DFT results

C on Si's site near the interface of SiO2 on 4H-SiC(1-100), 0.3 Å into the amorphous SiO2 from interface 1, at a site bonded to 1 C + 3 O by HISS (remark: one site in one model; the same calculation in HSE06 missed its lab check) → effective electron correlation energy, U_eff, of the defect in charge state +1 0.17 eV